{"compound": "Zr₃Rh₂Si₄", "space_group": "C2/m, #12", "method": "r2SCAN", "Zr 4d orbital occupancy per atom": 3.1, "Zr 4d-band center vs. E_F (occupied states) [eV]": -2.59, "Rh 4d orbital occupancy per atom": 8.4, "Rh 4d-band center vs. E_F (occupied states) [eV]": -3.49, "Si 3p orbital occupancy per atom": 2.9, "Si 3p-band center vs. E_F (occupied states) [eV]": -3.93}
{"compound": "Sr₆PdAg₅", "space_group": "Cmmm, #65", "method": "r2SCAN", "wavelength of the dip in R(λ) [nm]": 720, "reflectivity at the dip [%]": 40}